crystal	symmetry	case	functional	remark	result
cubic barium lead sulfide Ba3PbS4	Pm-3m	-	GGA-PBEsol	-	calculated smallest valence-to-conduction band gap at the same k-point 1.635 eV
trigonal Ta6CN2	P312	+1.6% biaxial strain in the (10-10) plane	r²SCAN	-	c-axis length 5.001 Å; crystallographic density Dx 15.12 g/cm³; ⟨dNN⟩ 2.168 Å; d_min(C–first shell) 2.172 Å; first-shell C bond distance (max.) 2.204 Å; perpendicular strain ε⊥ along the (10-10) normal -1.160 %
trigonal Si3Ge2Sn	P3m1	+2.4% biaxial strain in the (10-10) plane, other dimensions held	SevenNet-0 (machine-learned potential)	-	strain energy 11.60 meV atom⁻¹; mean in-plane stress (negative in compression) 3.127 GPa
orthorhombic strontium tin sulfide SrSnS3	Pnma	+1.5% uniaxial strain along [100]	MACE-MPA-0 (machine-learned potential)	-	strain energy 0.408 meV atom⁻¹; axial stress under uniaxial loading (tensile positive) 0.354 GPa
zincblende aluminium phosphide	-	+2.4% biaxial strain in the (110) plane, other dimensions held	GFN1-xTB (tight binding)	-	strain energy 11.81 meV atom⁻¹; mean in-plane stress (negative in compression) 3.525 GPa
YBiSbO4Br	I4/mmm	+1.5% biaxial strain in the (001) plane	GGA-PBEsol	without LO-TO splitting	highest phonon wavenumber at q = 0 (without LO–TO splitting) 541 cm-1
trigonal sulphur	P3121	+1.5% biaxial strain in the (0001) plane	PBE+D3	-	strain energy 0.489 meV atom⁻¹; mean in-plane stress (negative in compression) 0.168 GPa
orthorhombic Mg3B5C	Amm2	-2.4% biaxial strain in the (010) plane	PET-OMAD-S (machine-learned potential)	-	atomic volume 9 Å³/atom